Computed values

A film with its surfaces parallel to the (010) planes of Ag$_2$F$_4$Pd (about 9 Å thick (on the ordered crystal's own axes), with Br for the outermost F) was studied in BLYP, where its electron affinity equals 4.33 eV.
Within TM, the CaK$_2$S$_4$Sn$_2$(100) surface (space group C2/m, #12) (6.5 Å film) is found to have an electron affinity of 2.39 eV.
Within HISS, the Pb$_2$SSe$_2$Sn(11$\bar{2}$0) surface (space group P$\bar{3}$m1, #164) (4.2 Å film) is found to have an electron affinity of 3.13 eV.
Within GGA-PBEsol, the BaO$_3$PtSr(100) surface (space group C2/m, #12) (6.5 Å film) is found to have an electron affinity of 1.65 eV.
A two-dimensional (2D) nanosheet of Bi$_2$Sb$_4$Se$_3$Te$_6$ (space group Cm, #8) (1 layer) was studied in r2SCAN+D3(BJ)-ATM (remark: doubtful), where its electron affinity equals 4.35 eV.
the tetragonal cesium perrhenate(001) surface (space group I4$_1$/amd, #141) (11.0 Å film) was studied in GGA-PBEsol, where its electron affinity equals 3.37 eV.
Within HSE06 hybrid DFT, the AlAs$_2$Ga$_2$P(010) surface (space group Imm2, #44) (17.8 Å film) is found to have an electron affinity of 4.04 eV.
Within HSE06+D3, a two-dimensional (2D) nanosheet of BrCl$_2$Tl (space group Cm, #8) (1 layer) (remark: doubtful) is found to have an electron affinity of 5.05 eV.
the CaF$_4$H$_2$(010) surface (space group Fddd, #70) (7.5 Å film) was studied in r2SCAN meta-GGA, where its electron affinity equals 1.07 eV.
Measurements on ZnO (P63mc) find an electron affinity of 4.35 eV (approximate). The (110) surface plane of zinc oxide (ZnO) (space group I4cm, #108) (4.5 Å film) was studied in GGA-PBEsol, where its electron affinity equals 4.48 eV.
Within GGA-PBEsol, the Cl$_4$Gd$_2$S(001) surface (space group C2/c, #15) (10.3 Å film) is found to have an electron affinity of 5.81 eV.
Within r2SCAN meta-GGA, the Mg$_2$O$_3$Zn(010) surface (space group Ama2, #40) (7.9 Å film) is found to have an electron affinity of 3.14 eV.
The (010) surface of AgCdAlTe3 (space group Cm) (6.6 Å film) was studied in r2SCAN meta-GGA, where its electron affinity equals 4.07 eV.
the S$_2$Sc$_2$Te(010) surface (space group Immm, #71) (10.1 Å film) was studied in HISS, where its electron affinity equals 3.75 eV.
Within r2SCAN meta-GGA, a film with its surfaces parallel to the (11$\bar{2}$0) planes of AsI$_6$Li$_2$Tl (about 11 Å thick (on the ordered crystal's own axes), with Br for the outermost I) (remark: doubtful: a label or description may not fit the structure that was computed) is found to have an electron affinity of 4.39 eV.
Within HSE06 hybrid DFT, the double perovskite InO$_6$ReSr$_2$(010) surface (11.5 Å film) is found to have an electron affinity of 3.42 eV.
Within HSE06 hybrid DFT, the (010) surface of LaCuO3 (space group Ama2) (12.7 Å film) is found to have an electron affinity of 3.62 eV.
the SSe$_3$Zn$_4$(11$\bar{2}$0) surface (space group P3m1, #156) (3.9 Å film) was studied in r2SCAN meta-GGA, where its electron affinity equals 2.99 eV.
the BiGa$_2$P(110) surface (space group I$\bar{4}$2d, #122) (8.3 Å film) was studied in HSE06 hybrid DFT, where its electron affinity equals 3.56 eV.
Within r2SCAN meta-GGA, the CdHg$_2$Se$_2$Te(100) surface (space group Cmc2$_1$, #36) (13.2 Å film) is found to have an electron affinity of 4.56 eV.
Rh substituting for Pt (site 3 of 3) in a sheet of VPt3S2Se6 (16.7% Rh) was studied in r2SCAN meta-GGA, where its electron affinity equals 5.41 eV.
Within GGA-PBEsol, the alpha-copper(I) tetrabromoaluminate(101) surface (10.0 Å film) is found to have an electron affinity of 3.22 eV.
Within r2SCAN+SOC, the Cl$_3$RbSr(100) surface (space group Pnma, #62) (7.9 Å film) is found to have an electron affinity of 1.73 eV.
A film with its surfaces parallel to the (11$\bar{2}$0) planes of BiNaRbTl (about 11 Å thick (on the ordered crystal's own axes), with Li for the outermost Na) was studied in GGA-PBEsol, where its electron affinity equals 2.46 eV.